Crystal, Symmetry, System, Theory, Result
Ba2AuBi, "Fm-3m, cubic", -, r2SCAN, r2SCAN electronic dielectric constant 17.37
Zr2CuSi, "Pnma, orthorhombic", NM calculation, r2SCAN, cell volume per atom 17.5 A^3/atom
Co3ZrO5, "Pc, monoclinic", -, r2SCAN+U, calculated band gap Eg 1.52 eV
HfTa2Sn3, Amm2, -, r2SCAN, calculated band gap Eg 0.00 eV
CoGa2Se3, "P63/mmc, hexagonal", -, r2SCAN+rVV10, heat of formation -0.41 eV/atom
CdTeO2F2 (111), "Cmcm, orthorhombic", -, r2SCAN, E_surf 0.53 J/m^2
NbWCN, Pmm2, -, r2SCAN, crystallographic density Dx 11.80 g/cm3; decomposition energy (negative if stable) 58 meV per atom; cohesive energy of the solid 7.40 eV/atom; DOS at EF 0.11 per eV per atom
PbMgO3, "R3c, rhombohedral", "light: lamp, lifetime: 1, gap: HSE06, bands: semilocal", AMSET (on r2SCAN's bands), electron mobility (μe) of the cell's absorber 187.9 cm²/Vs; hole mobility in the cell 8.4 cm²/Vs